## Ca2TaNO3 (space group No. 63), same cell size and shape as Sr2TaNO3
HSE06 results
computed min. direct gap: 1.931 eV

## InScAl3N5 (space group No. 160), +2.4% strain along [0001], no Poisson relaxation
HSE06 results
computed min. direct gap: 2.524 eV
E(ε) − E(0): 8.152 meV per atom
uniaxial stress (tension positive): 8.833 GPa

## LiIrS2 (space group No. 164)
HSE12 results
computed min. direct gap: 2.762 eV

## TiSnPtSe6 (space group No. 156), +3.6% biaxial strain parallel to (0001), zero out-of-plane strain
HSE06+D3(BJ) results
remark: doubtful: the gap is so narrow that the bands may be crossed or inverted
computed min. direct gap: 0.236 eV

## SrHfNiAs2 (space group No. 119)
HISS results
computed min. direct gap: 0.920 eV

## InAu2AsS4 (space group No. 1), P = 4 GPa
HISS results
computed min. direct gap: 1.678 eV

## Ba2H3I (space group No. 164)
HSE06 results
computed min. direct gap: 3.554 eV

## AlB3As4 (space group R3m), at 10 GPa
HSE06 results
remark: doubtful
computed min. direct gap: 1.792 eV

## Rb2LiScCl6 (space group No. 225)
evGW0@r2SCAN results
computed min. direct gap: 7.948 eV

## GaHBr (space group No. 12)
DD-r2SCANH results
computed min. direct gap: 3.671 eV

## Ca2Ga4SO7 (space group No. 160)
HSE06 results
computed min. direct gap: 3.406 eV

## Li3SbSe3S (space group No. 8)
GW (G0W0@HSE06) results
computed min. direct gap: 3.579 eV

## β-trigermanium tetranitride (space group No. 176), ε_biax = -1% in the (10-10) plane
GW (G0W0@r2SCAN) results
computed min. direct gap: 4.197 eV

## Mg2Ge4S3Se3 (space group No. 8)
HSE06 results
computed min. direct gap: 1.158 eV

## Sn2TiS2Se4 (space group No. 164), ε_biax = +3% in the (0001) plane
CAM-B3LYP results
computed min. direct gap: 3.417 eV

## KNaTa2O6 (space group No. 225)
HSE06 results
computed min. direct gap: 3.606 eV

## Ag2PbSeTe2 (space group No. 36)
HISS results
remark: doubtful
computed min. direct gap: 0.290 eV

## AgHg2AlSe3S (space group No. 8)
LDA results
computed min. direct gap: 0.348 eV

## TiRhSb (space group No. 216), same cell size and shape as TiRhBi
r2SCAN results
computed min. direct gap: 1.704 eV

## Na2GeMoN4 (space group No. 82)
SOGGA results
computed min. direct gap: 2.003 eV

## GeZr2S3Se3 (space group No. 156), ε_biax = -0.75% in the (10-10) plane
HSE06 results
computed min. direct gap: 1.441 eV

## Y2ScGaN4 (space group No. 47)
HSE06 results
computed min. direct gap: 1.526 eV

## Pb4GeSe3Te2 (space group No. 160), same cell size and shape as Pb4SnSe3Te2
optB88-vdW results
remark: doubtful: the cells may differ in a second way, such as a distortion that only some of them made, so their differences needn't come from the stated change
computed min. direct gap: 0.717 eV

## platinum disulphide (PtS2) (space group No. 186), ε_biax = -0.8% in the (0001) plane
LDA (VWN) results
computed min. direct gap: 0.964 eV